Computed values

With PBEsol, we obtain for GaInN2 (R-3m, rhombohedral) (uniaxial [0001] strain of +3%) an atomic volume of 11.1 Å³ per atom.